Simulation summary

According to r²SCAN+rVV10, KNbS$_3$ (space group P2$_1$/m, #11) has an energy above hull of 33 meV/atom, a cohesive energy of 4.65 eV/atom and a density of 2.96 g/cm³.